DFT results

tetragonal MnSrCs2I5Br (I4mm) by HSE -> formation energy from the elements -1.6 eV atom⁻¹
orthorhombic Cu8VNb (Cmmm) by r²SCAN -> formation energy from the elements 0.1 eV atom⁻¹
Hf3STe3Se2 (P1) by LDA -> formation energy from the elements -1.2 eV atom⁻¹
rhombohedral Cd2Mg2KAs3 (R-3m) by LAK (remark: doubtful: it includes the strain energy of another functional's geometry) -> formation energy from the elements -0.5 eV atom⁻¹
CuSiP2 (I-42d) by GGA-PBEsol -> formation energy from the elements -0.1 eV atom⁻¹
CsNa2Au3Bi2 (R-3m) by optPBE-vdW (remark: doubtful: it relaxed to a cell whose proportions differ from the given one's by over 8%) -> formation energy from the elements -0.4 eV atom⁻¹
monoclinic PbMgSr2Te4 (P2/m) by LDA (remark: doubtful: it includes the strain energy of another functional's geometry) -> formation energy from the elements -1.1 eV atom⁻¹
tetragonal Al4Co3Pt (P4/mmm) by SCAN (remark: doubtful: it includes the strain energy of another functional's geometry) -> formation energy from the elements -0.8 eV atom⁻¹
cubic ZnIrTiMg (F-43m) by r²SCAN-L -> formation energy from the elements -0.5 eV atom⁻¹
orthorhombic B4P2AsSb (Amm2) by PET-OMat-S (machine-learned potential) -> formation energy from the elements 0.0 eV atom⁻¹
orthorhombic Hf2PbBaO6 (Imm2) by LDA (remark: doubtful: it includes the strain energy of another functional's geometry) -> formation energy from the elements -3.4 eV atom⁻¹
YZrInAl (P4mm) by r²SCAN+D3(BJ)-ATM -> formation energy from the elements -0.4 eV atom⁻¹